DFT results

r²SCAN on r²SCAN+rVV10 geometries gives Cd dopant on the Zn sublattice at the (21-30)-plane 180° domain wall in wurtzite ZnO (stepped IDB* (a kink each 2½ cells), propagating through movement of those kinks, net defect charge 0, one defect in each 89 Å² of wall) (remark: not checked against measurements) a barrier for the wall to step through the defect (easier direction) of 0.419 eV, a barrier for the wall to step through the defect (harder direction) of 0.422 eV, a highest overall climb for the wall to pass the defect (easier direction) of 0.564 eV, a highest overall climb for the wall to pass the defect (harder direction) of 0.591 eV and a barrier for the same area of wall without the defect of 0.486 eV.